First-principles data

orthorhombic diantimony triselenide [Pnma, No. 62], K interstitial | r2SCAN+rVV10 (remark: this charge state isn't settled) | Bader charge of the K atom in charge state -1 0.73 e
amorphous Si40O70 cell representing SiOₓ at x = 1.75, reaction Si-Si + H2 → Si-H + H-Si of one molecule with one Si-Si bond, at one 2.33 Å bond picked for a low transition state and as typical, with the attacked Si bonded to 3 O and 1 Si, and the leaving Si to 2 O and 2 Si at angles of 103°, 113° and 114° to the bond | r2SCAN on r2SCAN+rVV10 geometries (remark: barely checked against measurements; the glass is a bond-switching model; other bonds change too; probably about 0.2 eV too low, to judge by coupled cluster on molecules) | reaction barrier measured from the free molecule and the empty glass 2.35 eV | Ea (from the molecule's lowest state next to the bond) 2.36 eV
interstitial Ni in a-C:H (36 at.% H), mean over cells' lowest sites | DD-PBE0 on r2SCAN geometries (remark: not checked against measurements; the glass is a bond-switching model) | (0/+) defect level above the top of the valence band 1.12 eV | (−/0) defect level above the top of the valence band 3.41 eV
Ru(0001) + 4.0 I/nm² (adsorbed on the bare surface), reaction I(g) → I(surface), 0.76 nm² cell | rev-vdW-DF2//r2SCAN+rVV10 (remark: r2SCAN+rVV10 missed its lab check) | coverage-averaged reaction energy, 0 → this coverage -3.62 eV
HfO2 [Pca21], Ta on Hf's site next to Y on Hf's site, charge -1, spin 1/2, about C1 symmetry, nucleus: Hf with 7 O at 2.04 to 2.24 Å, 3.47 Å from the atom with the most spin | HSE06 (remark: the electron may be partly the host's own) | spin density integrated over the atom's Voronoi cell 0.005 electrons | Nd↑ − Nd↓ in the atom's PAW sphere 0.004 electrons
wurtzite ZnS alloyed with Ca at 25% of the cation sites, stress-free, one quasi-random Zn36Ca12S48 cell | r2SCAN+rVV10 | average QTAIM atomic charge of Zn 0.96 e | average QTAIM atomic charge of Ca 1.51 e | average QTAIM atomic charge of S -1.10 e
amorphous Ru36Si54N10, melt-quenched | GGA-PBEsol (remark: a learned potential made the glass) | N-to-closest-N separation (typ.) 2.64 angstrom | typical nearest-neighbor distance dNN from N sites to Ru atoms 2.90 angstrom | typical nearest-neighbor distance dNN from N sites to Si atoms 1.77 angstrom | Ru-to-closest-Ru separation (typ.) 2.82 angstrom | typical nearest-neighbor distance dNN from Ru sites to Si atoms 2.34 angstrom | Si-to-closest-Si separation (typ.) 2.53 angstrom
amorphous In-Ga-Zn-O (In:Ga:Zn = 1:3:2), O atom (bonded to 2 Ga and 1 Zn; 3.74 Å from the defect) at interstitial H (charge -1; as a hydroxyl; nearest metals Zn at 2.3 Å, Zn at 2.4 Å, Ga at 2.6 Å, In at 2.6 Å and In at 3.0 Å) | LAK on r2SCAN geometries (remark: such values missed their lab check; a learned potential made the glass; metals trap two of the electrons, and in HSE06 such forms are almost never as stable as charge +1) | ¹⁷O quadrupole coupling C_Q (eQV_zz/h) 5.01 MHz